Simulation summary

Within DFT-PBEsol, the In$_{\mathrm{Ga}}$ defect in GaAl$_3$P$_2$Sb$_2$ (Amm2, no. 38) (1 out of 4) is found to have a substitution energy of 0.23 eV. The Zn$_{\mathrm{Zr}}$ defect in tetragonal ZrO$_2$ (1 out of 8) was studied in DFT (LDA) (remark: doubtful: it includes the strain energy of another functional's geometry), where its substitution energy equals 10.76 eV. Within r²SCAN+D3(BJ)-ATM, the O$_{\mathrm{F}}$ defect (site 4 of 6) in BaBi$_2$F$_{12}$ (P-1, no. 2) (1 out of 24) is found to have a substitution energy of 3.34 eV. Al substituting for Ga (site 2 of 6) in Ga6As5Sb (Pm) (1 in 24) was studied in DFT-HSE06, where its substitution energy equals -0.30 eV. Pt substituting for Ru in TaRuRhNi (Pmmm) (1 in 8) was studied in optB86b-vdW (remark: doubtful: it includes the strain energy of another functional's geometry), where its substitution energy equals -0.94 eV. Within r²SCAN+SOC, the Si$_{\mathrm{Ga}}$ defect in Cu$_6$ZnGa (P-6m2, no. 187) (1 out of 6) (remark: doubtful: it includes the strain energy of another functional's geometry) is found to have a substitution energy of 0.19 eV. Within HSE06+D3(BJ), the Al$_{\mathrm{Cu}}$ defect in orthorhombic CuGeO$_3$ (1 out of 8) (remark: not the ground state; doubtful: it includes the strain energy of another functional's geometry) is found to have a substitution energy of -3.92 eV. Within PBEsol+D3, the Zn$_{\mathrm{Ga}}$ defect in Ga$_2$S$_3$ (I4$_1$md, no. 109) (1 out of 16) (remark: doubtful: it includes the strain energy of another functional's geometry) is found to have a substitution energy of 1.39 eV. The Ta$_{\mathrm{Nb}}$ defect (7-fold site) in Nb$_3$B$_4$ (C2/m, no. 12) (1 out of 15) was studied in DFT-r2SCAN, where its substitution energy equals -0.02 eV. Within mBEEF, the B$_{\mathrm{N}}$ defect (site 1 of 6) in Hf$_3$Zr$_4$CN$_6$ (P1, no. 1) (1 out of 12) (remark: doubtful: it includes the strain energy of another functional's geometry) is found to have a substitution energy of 1.94 eV. Te substituting for Sb in Ga5AlP4Sb2 (Pmm2) (1 in 8) was studied in DFT-HSE06 (remark: doubtful: it includes the strain energy of another functional's geometry), where its substitution energy equals 0.54 eV. Cu substituting for Mg in Mg2Sc3Hf (P4/mmm) (1 in 8) was studied in MACE-MPA-0 (machine-learned potential), where its substitution energy equals 0.03 eV. Within DFT (LDA), the Cd$_{\mathrm{Ga}}$ defect in AgGaP$_2$Se$_6$ (P-31c, no. 163) (1 out of 4) (remark: doubtful: it includes the strain energy of another functional's geometry) is found to have a substitution energy of 0.40 eV. Within DFT-PBEsol, the La$_{\mathrm{Ba}}$ defect in Ba$_2$SrHf$_2$O$_7$ (I4/mmm, no. 139) (1 out of 4) is found to have a substitution energy of 0.83 eV. Within PET-MAD-S 1.6 (machine-learned potential), the Ag$_{\mathrm{Rh}}$ defect (next to 12 Nb and 2 Rh) in Nb$_{13}$Rh$_3$ (Amm2, no. 38) (1 out of 6) is found to have a substitution energy of 1.78 eV. The Nb$_{\mathrm{In}}$ defect (site 2 of 2) in InVO$_4$-I (1 out of 4) was studied in DFT-HSE06 (remark: doubtful: it includes the strain energy of another functional's geometry), where its substitution energy equals -2.69 eV.